Simulation summary

Crystal & Symmetry & Theory & Incompressibility [GPa] \\
\hline
NiRuPt₄ & P3m1 & r2SCAN & 259 \\
HoPt₃ & Pm-3m & r2SCAN & 194 \\
Nb₃₁WGe₁₅B & Cm & r2SCAN & 191 \\
TiFeNi4Al2 & P4/mmm & r2SCAN & 180 \\
Cu2NiTi3O8 & P4332 & r2SCAN+U & 171 \\
K₆Cu₃MnTa₂Se₄S₈ & Fddd & r2SCAN & 21 \\
Ag₂HgGeTe₂Se₂ & C2 & r2SCAN+rVV10 & 33 \\
CsBa₂Nb₃O₁₀ & P4/mmm & r2SCAN & 95 \\